Calculated properties

PBE run on Ca5SbAs2 (space group I4/mcm) finished: max. atomic moment = 0.05 μ_B, μ_0M_s = 0.05 T, energy of the lowest non-ferromagnetic order relative to the ferromagnetic state = 18 meV per magnetic atom
PBE run on Nb₂Ni₂RuSi₄ (niobium nickel ruthenium silicide) (space group Cmce, no. 64) finished: magnetic moment per atom = 0.00 μB per atom
HSE06 run on RaSc₂Se₄ (radium scandium selenide) (space group Pnma, no. 62) finished: computed direct gap E_g^dir = 1.83 eV
r2SCAN+rVV10 run on FeAsO3 (space group R-3) finished: computed E_g = 1.24 eV
r2SCAN run on intermetallic YPd₂Cd (space group Fm3̄m, no. 225) finished: bulk modulus K = 108 GPa
r2SCAN+rVV10 run on NaTe₄ (sodium telluride) (space group P1̄, no. 2) finished: magnetic moment per atom = 0.00 μB per atom
r2SCAN run on RbAlH2 (space group Cmcm) finished: formation energy from the elements = -0.25 eV/atom
r2SCAN run on CsYF₄ (cesium yttrium fluoride) (space group Fmmm, no. 69) finished: magnetic moment per atom = 0.00 μB per atom
HSE06 run on KTaF6 (space group Fm-3m) finished: computed direct gap E_g^dir = 8.79 eV
r2SCAN+U run on Mg₂CrF₆ (magnesium chromium fluoride) (space group P2/m, no. 10) finished: formation energy from the elements = -3.39 eV/atom
PBE run on intermetallic Zr₂Pt₃Ga₂ (space group P6₃/mmc, no. 194) finished: V/N = 17.6 Å³ per atom
r2SCAN run on PtRh₂O₄ (platinum rhodium oxide) (space group P4₂/mmc, no. 131) finished: density = 9.03 g cm⁻³, energy above the lowest-energy combination of other phases = 153 meV/atom, atomisation energy per atom = 4.66 eV/atom, N(E_F) = 0.68 per eV per atom
r2SCAN run on BaC2O5 (space group P2/c) finished: formation energy from the elements = -1.97 eV/atom
PBE run on Cr₂BS₄ (space group Fd3̄m, no. 227) finished: V/N = 14.7 Å³ per atom
r2SCAN run on Heusler LiAg2Sn (space group Fm-3m) finished: formation energy from the elements = -0.19 eV/atom
r2SCAN run on intermetallic YMnFe₂Co₂ (space group Imm2, no. 44) finished: formation energy from the elements = -0.10 eV/atom
HSE06 run on YLiSiO₄ (space group Pbcn, no. 60) finished: magnetic moment per atom = 0.00 μB per atom
RPBE run on Cu₃MoO₆ (copper molybdenum oxide) (space group P1, no. 1), compare: mixture finished: E_g (RPBE) = 0.00 eV
r2SCAN+rVV10 run on Cs2O (space group Fm-3m) finished: density = 5.20 g cm⁻³, energy above the lowest-energy combination of other phases = 62 meV/atom, atomisation energy per atom = 2.60 eV/atom; vs expt.: Cs2O (R-3m): cohesive energy 2.47 eV per atom (atomization enthalpy at 298 K, from measured heats, thermochemical cycle); Cs2O (hexagonal, R-3m): density 4.65 g/cm³ (298 K)
rev-vdW-DF2 run on Ge2H7Cl3 (space group P1) finished: V/N = 18.3 Å³ per atom
HSE06 run on (H₃O)I·H₂O (space group P1, no. 1) finished: computed E_g = 4.51 eV
PBE run on LuNiSi (lutetium nickel silicide) (space group Pnma, no. 62) finished: density = 8.93 g cm⁻³, energy above the lowest-energy combination of other phases = -34 meV/atom, atomisation energy per atom = 5.33 eV/atom, N(E_F) = 0.51 per eV per atom
r2SCAN+rVV10 run on α-germanium telluride finished: density = 6.12 g cm⁻³, atomisation energy per atom = 3.33 eV/atom; vs expt.: density 6.2 g/cm³, cohesive energy 3.05 eV per atom (heats of formation)
r2SCANh run on KLaAlF₇ (potassium lanthanum aluminum fluoride) (space group P2₁, no. 4) finished: formation energy from the elements = -4.02 eV/atom
r2SCAN run on RhNb₂B₂H (space group P4/mbm, no. 127) finished: computed E_g = 0.00 eV
r2SCAN+rVV10 run on CrTe (space group P-3m1) finished: formation energy from the elements = -0.18 eV/atom
r2SCAN run on SrAl₂Ge₂ (strontium aluminum germanide) (space group P3̄m1, no. 164) finished: density = 4.12 g cm⁻³, energy above the lowest-energy combination of other phases = -134 meV/atom, atomisation energy per atom = 3.84 eV/atom, N(E_F) = 0.05 per eV per atom
DD-r2SCANH run on (H3O)2LiAl3F12 (space group R-3m) finished: minimum direct energy gap less the fundamental gap with the dielectric-dependent hybrid DD-r²SCANH = 0.15 eV
r2SCAN+rVV10 run on NaAgI2 (space group P3m1) finished: formation energy from the elements = -0.78 eV/atom
HSE06 run on Li₆NBr₃ (space group I4/m, no. 87) finished: computed E_g = 3.43 eV
r2SCAN+U+V (U and V by linear response) run on iron oxyhydroxide (space group Cmc2₁, no. 36), element: Fe finished: maximum local magnetic moment (r2SCAN+U+V) = 3.94 μ_B
PBE run on Pb3SF4 (space group R-3m) finished: density = 7.44 g cm⁻³, energy above the lowest-energy combination of other phases = 21 meV/atom, atomisation energy per atom = 3.96 eV/atom